Calculated properties

ZrFeGe3 (Pbcm) was studied in DFT (r2SCAN), where its electric field gradient V$_{zz}$ at Zr equals 2.30 ×10²¹ V/m², its Zr quadrupolar asymmetry parameter η$_{Q}$ equals 0.98, its magnitude of the Zr quadrupole coupling constant equals 9.78 MHz, its position of the highest-frequency peak in the zirconium NQR spectrum equals 2.60 MHz, its electric field gradient V$_{zz}$ at Fe equals 3.34 ×10²¹ V/m² and its Fe quadrupolar asymmetry parameter η$_{Q}$ equals 0.88.
orthorhombic W$_{6}$V$_{5}$Nb (Immm, No. 71) was studied in DFT (r2SCAN), where its electric field gradient V$_{zz}$ at Nb equals -0.95 ×10²¹ V/m², its Nb quadrupolar asymmetry parameter η$_{Q}$ equals 0.80, its magnitude of the Nb quadrupole coupling constant equals 7.36 MHz and its position of the highest-frequency peak in the niobium NQR spectrum equals 1.16 MHz.
triclinic C$_{17}$H$_{14}$O$_{6}$S (P$\bar{1}$, No. 2) was studied in r2SCAN+rVV10, where its electric field gradient V$_{zz}$ at S equals 8.48 ×10²¹ V/m², its S quadrupolar asymmetry parameter η$_{Q}$ equals 0.14, its magnitude of the S quadrupole coupling constant equals 14.2 MHz and its position of the highest-frequency peak in the sulfur NQR spectrum equals 7.14 MHz.
Within DFT (r2SCAN), tetragonal GaIr$_{5}$Ti$_{4}$ (P4/mmm, No. 123) is found to have an electric field gradient V$_{zz}$ at Ga of -2.23 ×10²¹ V/m², a Ga quadrupolar asymmetry parameter η$_{Q}$ of 0.00, a magnitude of the Ga quadrupole coupling constant of 9.24 MHz and a position of the highest-frequency peak in the gallium NQR spectrum of 4.62 MHz.
tetragonal PuNaF$_{4}$ (P4/mmm, No. 123) was studied in r2SCAN+U, where its electric field gradient V$_{zz}$ at Na equals -0.17 ×10²¹ V/m², its Na quadrupolar asymmetry parameter η$_{Q}$ equals 0.96, its magnitude of the Na quadrupole coupling constant equals 0.428 MHz, its position of the highest-frequency peak in the sodium NQR spectrum equals 0.245 MHz, its electric field gradient V$_{zz}$ at F equals 2.30 ×10²¹ V/m² and its F quadrupolar asymmetry parameter η$_{Q}$ equals 0.76.
Within DFT (r2SCAN), tetragonal Zn$_{2}$AgNi (P4/mmm, No. 123) is found to have an electric field gradient V$_{zz}$ at Ni of 0.00 ×10²¹ V/m², an electric field gradient V$_{zz}$ at Ag of 3.35 ×10²¹ V/m², an Ag quadrupolar asymmetry parameter η$_{Q}$ of 0.00, an electric field gradient V$_{zz}$ at Zn of 0.22 ×10²¹ V/m², a Zn quadrupolar asymmetry parameter η$_{Q}$ of 0.00 and a magnitude of the Zn quadrupole coupling constant of 0.658 MHz.
orthorhombic BiAgGeTe$_{3}$ (Imm2, No. 44) was studied in r2SCAN+rVV10, where its electric field gradient V$_{zz}$ at Ge equals 1.36 ×10²¹ V/m², its Ge quadrupolar asymmetry parameter η$_{Q}$ equals 0.01, its magnitude of the Ge quadrupole coupling constant equals 6.44 MHz and its position of the highest-frequency peak in the germanium NQR spectrum equals 1.07 MHz.
monoclinic Bi$_{5}$Ga$_{2}$Ba$_{5}$ (C2/m, No. 12) was studied in r2SCAN+rVV10, where its electric field gradient V$_{zz}$ at Ga equals -4.58 ×10²¹ V/m², its Ga quadrupolar asymmetry parameter η$_{Q}$ equals 0.07, its magnitude of the Ga quadrupole coupling constant equals 18.9 MHz and its position of the highest-frequency peak in the gallium NQR spectrum equals 9.47 MHz.
Within DFT (r2SCAN), MgAg2Au3 (Cmmm) is found to have an electric field gradient V$_{zz}$ at Mg of -0.33 ×10²¹ V/m², a Mg quadrupolar asymmetry parameter η$_{Q}$ of 0.85, a magnitude of the Mg quadrupole coupling constant of 1.58 MHz and a position of the highest-frequency peak in the magnesium NQR spectrum of 0.429 MHz.
Within DFT (r2SCAN), rhombohedral Ga$_{4}$Rh$_{2}$NiLa (R$\bar{3}$m, No. 166) is found to have an electric field gradient V$_{zz}$ at La of 5.31 ×10²¹ V/m², a La quadrupolar asymmetry parameter η$_{Q}$ of 0.00, a magnitude of the La quadrupole coupling constant of 26.5 MHz, a position of the highest-frequency peak in the lanthanum NQR spectrum of 5.67 MHz, an electric field gradient V$_{zz}$ at Ni of 0.50 ×10²¹ V/m² and a Ni quadrupolar asymmetry parameter η$_{Q}$ of 0.00.
Within r2SCAN+rVV10, orthorhombic CuYbFrS$_{3}$ (Cmcm, No. 63) is found to have an electric field gradient V$_{zz}$ at Fr of 20.1 ×10²¹ V/m², a Fr quadrupolar asymmetry parameter η$_{Q}$ of 0.43, an electric field gradient V$_{zz}$ at Cu of -3.14 ×10²¹ V/m², a Cu quadrupolar asymmetry parameter η$_{Q}$ of 0.33, a magnitude of the Cu quadrupole coupling constant of 16.7 MHz and a position of the highest-frequency peak in the copper NQR spectrum of 8.50 MHz.
Within DFT (r2SCAN), orthorhombic Sc$_{2}$YS$_{4}$ (Cmcm, No. 63) is found to have an electric field gradient V$_{zz}$ at Y of 8.47 ×10²¹ V/m², an Y quadrupolar asymmetry parameter η$_{Q}$ of 0.82, an electric field gradient V$_{zz}$ at Sc of 0.40 ×10²¹ V/m², a Sc quadrupolar asymmetry parameter η$_{Q}$ of 0.48, a magnitude of the Sc quadrupole coupling constant of 2.12 MHz and a position of the highest-frequency peak in the scandium NQR spectrum of 0.443 MHz.
Within r2SCAN+rVV10, orthorhombic Ga$_{4}$InS$_{7}$ (Pmn2$_{1}$, No. 31) is found to have an electric field gradient V$_{zz}$ at In of 2.99 ×10²¹ V/m², an In quadrupolar asymmetry parameter η$_{Q}$ of 1, a magnitude of the In quadrupole coupling constant of 55.7 MHz and a position of the highest-frequency peak in the indium NQR spectrum of 8.49 MHz.
Sr5Cr3O12F (P63) was studied in r2SCAN+U, where its electric field gradient V$_{zz}$ at Cr equals 9.05 ×10²¹ V/m², its Cr quadrupolar asymmetry parameter η$_{Q}$ equals 0.45, its magnitude of the Cr quadrupole coupling constant equals 32.8 MHz, its position of the highest-frequency peak in the chromium NQR spectrum equals 17.0 MHz, its electric field gradient V$_{zz}$ at F equals -0.91 ×10²¹ V/m² and its F quadrupolar asymmetry parameter η$_{Q}$ equals 0.00.
Within DFT (r2SCAN), trigonal SrZrAs$_{2}$O$_{8}$ (P$\bar{3}$m1, No. 164) is found to have an electric field gradient V$_{zz}$ at Sr of -6.40 ×10²¹ V/m², a Sr quadrupolar asymmetry parameter η$_{Q}$ of 0.00, a magnitude of the Sr quadrupole coupling constant of 47.2 MHz, a position of the highest-frequency peak in the strontium NQR spectrum of 7.87 MHz, an electric field gradient V$_{zz}$ at Zr of -5.09 ×10²¹ V/m² and a Zr quadrupolar asymmetry parameter η$_{Q}$ of 0.00.
orthorhombic MnAgO$_{2}$ (Cmcm, No. 63) was studied in r2SCAN+U, where its electric field gradient V$_{zz}$ at O equals -4.19 ×10²¹ V/m², its O quadrupolar asymmetry parameter η$_{Q}$ equals 0.99, its magnitude of the O quadrupole coupling constant equals 2.59 MHz and its position of the highest-frequency peak in the oxygen NQR spectrum equals 0.687 MHz.
monoclinic CoFeCm$_{2}$O$_{6}$ (P2$_{1}$/c, No. 14) was studied in r2SCAN+U, where its electric field gradient V$_{zz}$ at Co equals -1.83 ×10²¹ V/m², its Co quadrupolar asymmetry parameter η$_{Q}$ equals 0.54, its magnitude of the Co quadrupole coupling constant equals 18.5 MHz, its position of the highest-frequency peak in the cobalt NQR spectrum equals 3.85 MHz, its electric field gradient V$_{zz}$ at Fe equals -0.88 ×10²¹ V/m² and its Fe quadrupolar asymmetry parameter η$_{Q}$ equals 0.80.
tetragonal IrNi$_{3}$Sr$_{2}$As$_{4}$ (P$\bar{4}$m2, No. 115) was studied in DFT (r2SCAN), where its electric field gradient V$_{zz}$ at Sr equals 0.94 ×10²¹ V/m², its Sr quadrupolar asymmetry parameter η$_{Q}$ equals 0.08, its magnitude of the Sr quadrupole coupling constant equals 6.90 MHz and its position of the highest-frequency peak in the strontium NQR spectrum equals 1.15 MHz.
Within DFT (r2SCAN), LaRh2B2 (I4/mmm) is found to have an electric field gradient V$_{zz}$ at B of 0.71 ×10²¹ V/m², a B quadrupolar asymmetry parameter η$_{Q}$ of 0.00, a magnitude of the B quadrupole coupling constant of 0.701 MHz and a position of the highest-frequency peak in the boron NQR spectrum of 0.350 MHz.
monoclinic Sr$_{2}$Na$_{2}$TeO$_{6}$ (C2/m, No. 12) was studied in DFT (r2SCAN), where its electric field gradient V$_{zz}$ at Na equals -2.56 ×10²¹ V/m², its Na quadrupolar asymmetry parameter η$_{Q}$ equals 0.59, its magnitude of the Na quadrupole coupling constant equals 6.43 MHz, its position of the highest-frequency peak in the sodium NQR spectrum equals 3.40 MHz, its electric field gradient V$_{zz}$ at Sr equals 9.39 ×10²¹ V/m² and its Sr quadrupolar asymmetry parameter η$_{Q}$ equals 0.42.
rhombohedral Cu$_{17}$Ca$_{2}$ (R$\bar{3}$m, No. 166) was studied in DFT (r2SCAN), where its electric field gradient V$_{zz}$ at Ca equals 1.02 ×10²¹ V/m², its Ca quadrupolar asymmetry parameter η$_{Q}$ equals 0.00, its magnitude of the Ca quadrupole coupling constant equals 1.00 MHz and its position of the highest-frequency peak in the calcium NQR spectrum equals 0.215 MHz.
orthorhombic Cu$_{2}$SrSe$_{2}$ (Pnma, No. 62) was studied in DFT (r2SCAN), where its electric field gradient V$_{zz}$ at Sr equals -3.40 ×10²¹ V/m², its Sr quadrupolar asymmetry parameter η$_{Q}$ equals 0.16, its magnitude of the Sr quadrupole coupling constant equals 25.0 MHz and its position of the highest-frequency peak in the strontium NQR spectrum equals 4.16 MHz.
Within r2SCAN+rVV10, NiAsTe4 (P2/m) is found to have an electric field gradient V$_{zz}$ at Ni of -1.07 ×10²¹ V/m², a Ni quadrupolar asymmetry parameter η$_{Q}$ of 0.85, a magnitude of the Ni quadrupole coupling constant of 4.20 MHz, a position of the highest-frequency peak in the nickel NQR spectrum of 2.34 MHz, an electric field gradient V$_{zz}$ at As of 4.11 ×10²¹ V/m² and an As quadrupolar asymmetry parameter η$_{Q}$ of 0.09.
tetragonal PdCoSb (P4/nmm, No. 129) was studied in DFT (r2SCAN), where its electric field gradient V$_{zz}$ at Co equals -1.42 ×10²¹ V/m², its Co quadrupolar asymmetry parameter η$_{Q}$ equals 0.00, its magnitude of the Co quadrupole coupling constant equals 14.4 MHz, its position of the highest-frequency peak in the cobalt NQR spectrum equals 3.09 MHz, its electric field gradient V$_{zz}$ at Pd equals -4.33 ×10²¹ V/m² and its Pd quadrupolar asymmetry parameter η$_{Q}$ equals 0.00.